Computed values

| Formula | Symmetry | Method | Result |
|---|---|---|---|
| EuCdSi | P63/mmc | DFT-r2SCAN | largest atomic moment 6.86 μB; magnetisation 1.11 T; size of the spin polarisation at Fermi level 94 %; lead of parallel spins over the best other order 14 meV per magnetic atom |
| MgTiCu2 | I4/mmm | DFT-r2SCAN | volume 14.5 Å³/atom |
| ZrK2Se3 | C2/m | DFT-PBE | density 3.83 g/cm³; energy above competing phases 13 meV/atom; cohesive energy 3.99 eV/atom |
| InAu2Eu | Fm-3m | DFT-PBE | density 11.84 g/cm³; energy above competing phases 14 meV/atom; cohesive energy 3.21 eV/atom; states at Fermi level 0.85 per eV per atom |
| Sn2Zr3K4S10 | C2 | r2SCAN+rVV10 | net magnetic moment 0.00 μB/atom |
| Ca2PdGe2 | Immm | DFT-r2SCAN | density 5.07 g/cm³; energy above competing phases 51 meV/atom; cohesive energy 3.95 eV/atom; states at Fermi level 0.45 per eV per atom |
| TlCu2VS4 | I-4 | DFT-r2SCAN | formation energy -0.68 eV/atom |
| SnNiBa2O6 | Fm-3m | PBE+U | net magnetic moment 0.00 μB/atom |
| ScMnO3 | P63cm | DFT-r2SCAN | magnetisation with spins free to turn 0.00 T; lead of the lowest order, collinear or not, over parallel spins 112 meV per magnetic atom |
| AlFe4Mn2S8 | Amm2 | DFT-r2SCAN | formation energy -0.75 eV/atom |
| RhLiRb2Br6 | P-3m1 | derived from HSE06 under pressure (with r2SCAN+rVV10's cells and pressures) | size of the slope of the HSE06 band gap with the logarithm of the volume 1.70 eV |
| TaScSr2O6 | P21/c | DFT-PBE | density 6.17 g/cm³; energy above competing phases -57 meV/atom; cohesive energy 6.62 eV/atom |